Simulation summary

Formula & Space group & Case & Functional & MLIP migration energy for vacancy-mediated O diffusion along the most favorable pathway [eV] \\
\hline
La₃NbO₇ & Cmcm & ion: O, by: vacancy, directions: 1 & a learned potential (on structures that it relaxed and DFT didn't) & 1.10 \\
Al₃VO₆ & R3 & ion: O, by: vacancy, directions: 1 & a learned potential (on structures that it relaxed and DFT didn't) & 1.44 \\
CuZn₂ScO₄ & P3̄m1 & ion: O, by: vacancy, directions: 1 & a learned potential (on structures that it relaxed and DFT didn't) & 0.87 \\
alpha-SnO & P4/nmm & ion: O, by: vacancy, directions: 1 & a learned potential (on structures that it relaxed and DFT didn't) & 0.32 \\
Mg₅ZnO₆ & C2/m & ion: O, by: vacancy, directions: 1 & a learned potential (on structures that it relaxed and DFT didn't) & 2.08 \\
CaCdNb2O7 & Ima2 & ion: O, by: vacancy, directions: 1 & a learned potential (on structures that it relaxed and DFT didn't) & 0.92 \\
brookite TiO2 & Pbca & ion: O, by: vacancy, directions: 1 & a learned potential (on structures that it relaxed and DFT didn't) & 1.36 \\
La₂AgSb₃O₁₁ & Pn3̄ & ion: O, by: vacancy, directions: 1 & a learned potential (on structures that it relaxed and DFT didn't) & 3.06 \\
K2ZnO2 & Ibam & ion: O, by: vacancy, directions: 1 & a learned potential (on structures that it relaxed and DFT didn't) & 0.47 \\